DFT results

antiperovskite Sr3GeO [Pnma], uniaxial strain ε = -1.2% along [010]
functional: GW (G₀W₀@r²SCAN)
remark: doubtful: the k-mesh, or the interpolation on it, may be too coarse
calculated min. direct gap: 0.946 eV

GeH2Cl2 [C2/m]
functional: AFQMC
cohesive energy: 2.763 eV atom⁻¹

Sn3Te4 [R-3m], (0001) plane strained biaxially by +1.5%
functional: LAK
DOS near E_F (about ±0.2 eV): 0.206 states/eV per atom

Cd2Zn4Se3S3 [P1]
functional: r2SCAN
directionally averaged hole effective mass (harmonic mean): 0.353 m₀

LiFeBr2I2 [C2], +0.75% biaxial strain in the (001) plane
functional: HSE06
net magnetic moment μ: 0.00 μB per atom

LaPdIn [P-6m2]
functional: PET-OMAD-S (machine-learned potential)
remark: doubtful: it relaxed to a cell whose proportions differ from the given one's by over 8%
volume: 23.6 Å³/atom

C6N6Te3 [P21/m], lattice fixed to that of C6N6Se3
functional: r²SCAN+D3(BJ)
directionally averaged hole effective mass (harmonic mean): 0.490 m₀

RuNi3Cu2 [P3m1]
functional: r2SCAN
net magnetic moment μ: 0.37 μB per atom

Cs2CdSe2 [Ibam]
functional: r2SCAN
remark: doubtful
directionally averaged hole effective mass (harmonic mean): 1.627 m₀

Cd3SnTe4 [Pm-3m], +0.75% shear deformation between [110] and [001]
functional: LDA
DOS near E_F (about ±0.2 eV): 0.209 states/eV per atom
energy relative to the unstrained structure: 0.090 meV atom⁻¹
tangential stress: 0.157 GPa

CoAg2Cu2 [I4/mmm], +2% biaxial strain in (001), no Poisson relaxation
functional: HSE06
DOS near E_F (about ±0.2 eV): 0.238 states/eV per atom
spin polarization near E_F: -6.24 %
largest single-site spin moment (m_max): 1.902 Bohr magnetons

SnCd2HgS4 [I-42m]
functional: PET-OMat-S (machine-learned potential)
lowest ω_opt(Γ) (< 0 if imaginary): 36.89 cm-1

Sn4CSi3 [Amm2], +1% biaxial strain in (001), no Poisson relaxation
functional: PBEsol
DOS near E_F (about ±0.2 eV): 0.118 states/eV per atom
energy relative to the unstrained structure: 2.117 meV atom⁻¹
average of the two in-plane principal stresses (tension taken as positive): 1.451 GPa

ScPd2Sb [Fm-3m]
functional: HSE06
DOS near E_F (about ±0.4 eV): 0.213 states/eV per atom

CoPt4Cu3 [P3m1]
functional: PBEsol+DMFT
highest long-lived on-site d-electron moment in the paramagnetic (PM) phase: 1.604 Bohr magnetons
instantaneous d-shell moment (maximum over sites): 1.927 Bohr magnetons
mass enhancement m*/m: 2.751

Ba2SrCaS4 [P2/m]
functional: PBEsol
bulk modulus B: 51 GPa

TaCo [Pm-3m], (001) plane strained biaxially by -2%
functional: SOGGA
remark: not the ground state; doubtful
energy relative to the unstrained structure: -0.307 meV atom⁻¹

YNi5Al2 [I4/mmm]
functional: RPA@r²SCAN
E_f: -0.43 eV atom⁻¹

Mo2Ag2CuAl3 [P4mm]
functional: EAM (force field)
single-crystal elastic constant C44: 44.20 GPa
isotropic Poisson ratio (VRH): 0.353

Ta2Co2AlAs [Ama2]
functional: PBEsol
remark: doubtful
average electron effective mass: 2.09 m₀

NbV5 [Cmmm], (001) plane strained biaxially by -1.5%
functional: PET-OMAD-S (machine-learned potential)
volume: 13.6 Å³/atom

CdTiN2 [P3m1], lattice fixed to that of ZnTiN2
functional: PBEsol
directionally averaged hole effective mass (harmonic mean): 0.411 m₀

MgAl2GeO6 [P-3m1]
functional: QSGW
calculated min. direct gap: 4.022 eV

Pb3Sn2SSe4 [R3m], (0001) plane strained biaxially by -4.5%
functional: GAM
volume: 31.8 Å³/atom